At the r2SCAN meta-GGA level, AlPd$_{2}$Y (P6$_{3}$/mmc, #194) (at 9 gigapascals) shows a density of states within about 0.2 eV of the Fermi energy of 0.521 states/eV per atom.

At the r2SCAN+D3(BJ) level, 1T-TaS2 (P-3m1) (+3.6% uniaxial strain along [11-20]) shows a density of states within about 0.2 eV of the Fermi energy of 0.536 states/eV per atom, a mean Fermi velocity ⟨v$_{F}$⟩ of 5.155 10⁵ m/s, a strain energy E$_{s}$ of 11.60 meV per atom and an applied uniaxial stress (σ > 0 for tension) of 5.229 GPa.

According to DFT-LDA, CaMnSn (P4/nmm, #129) (keeping the CaRhSn lattice) has a density of states within about 0.2 eV of the Fermi energy of 0.898 states/eV per atom, a spin polarization P close to the Fermi level of -23.72 % and a maximum site-projected spin moment of 3.440 Bohr magnetons.

According to HSEsol, Au$_{3}$Nb$_{2}$ (Immm, #71) has a density of states within about 0.2 eV of the Fermi energy of 0.551 states/eV per atom.

According to GAM, V2Sn (I4/mmm) (+2% biaxial strain in the (100) plane, other dimensions held) has a density of states within about 0.2 eV of the Fermi energy of 0.731 states/eV per atom, a mean Fermi velocity ⟨v$_{F}$⟩ of 3.209 10⁵ m/s, a strain energy E$_{s}$ of 11.83 meV per atom and an average in-plane normal stress (+ tensile, − compressive) of 6.461 GPa.

According to HISS+SOC, Si$_{4}$TiWZr$_{2}$ (Pm, #6) has a density of states within about 0.2 eV of the Fermi energy of 0.343 states/eV per atom.

At the BLYP level, Ag$_{2}$SbTi (P4/mmm, #123) (keeping the TiCu$_{2}$Sb lattice) shows a density of states within about 0.2 eV of the Fermi energy of 0.531 states/eV per atom and a mean Fermi velocity ⟨v$_{F}$⟩ of 3.957 10⁵ m/s.

According to AM05, VHfTaC3 (Imm2) has a density of states within about 0.2 eV of the Fermi energy of 0.379 states/eV per atom.

At the MS0 level, Cr$_{3}$V$_{2}$ (I4/mmm, #139) (under biaxial strain of +1% in the (110) plane, other dimensions fixed) shows a density of states within about 0.2 eV of the Fermi energy of 0.679 states/eV per atom, a strain energy E$_{s}$ of 4.077 meV per atom and an average in-plane normal stress (+ tensile, − compressive) of 5.111 GPa.

According to r2SCAN+SOC, TaW3Mo2 (Cmm2) has a density of states within about 0.2 eV of the Fermi energy of 0.416 states/eV per atom.

When unstrained FeO3Sr (cubic perovskite, Pm-3m) is measured, the ordered moment is 2.7 μB (for Fe, spiral order, near-stoichiometric oxygen). At the DFT (PBEsol) level, cubic FeO$_{3}$Sr (biaxial ε$_{∥}$ = -1.5%, (110) plane) shows a density of states within about 0.2 eV of the Fermi energy of 0.222 states/eV per atom, a spin polarization P close to the Fermi level of -31.28 %, a maximum site-projected spin moment of 2.689 Bohr magnetons, a strain energy E$_{s}$ of 5.855 meV per atom and an average in-plane normal stress (+ tensile, − compressive) of -5.766 GPa.

According to HSE06 hybrid DFT, As$_{2}$GaIn$_{2}$Sb (P3m1, #156) has a density of states within about 0.2 eV of the Fermi energy of 0.038 states/eV per atom.

According to DFT (PBEsol), CuIrSrZn (R3m, #160) has a density of states within about 0.2 eV of the Fermi energy of 0.435 states/eV per atom, a mean Fermi velocity ⟨v$_{F}$⟩ of 4.773 10⁵ m/s, a G$_{H}$ of 30.17 GPa, a Young's modulus (Voigt–Reuss–Hill average) of 79.36 GPa, a c$_{11}$ of 173.6 GPa and a c$_{12}$ of 80.01 GPa.

According to AM05, Cu$_{4}$HfIn$_{2}$Ti (P4/mmm, #123) has a density of states within about 0.2 eV of the Fermi energy of 0.411 states/eV per atom.

According to r2SCAN meta-GGA, Er$_{3}$InN (Pm$\bar{3}$m, #221) has a density of states within about 0.2 eV of the Fermi energy of 1.529 states/eV per atom, a spin polarization P close to the Fermi level of -84.56 % and a maximum site-projected spin moment of 2.736 Bohr magnetons.

At the r2SCAN meta-GGA level, AsPtSr (I4$_{1}$md, #109) shows a density of states within about 0.2 eV of the Fermi energy of 0.373 states/eV per atom, an isotropically averaged Drude plasma energy of 3.650 eV, an ab-plane unscreened plasma frequency of 3.834 eV, a c-axis unscreened plasma energy of 3.252 eV, a mean ρ$_{0}$ × λ over crystal directions of 21.32 10⁻¹⁶ Ω m² and a ρ$_{0λ}$ within the basal plane of 18.76 10⁻¹⁶ Ω m².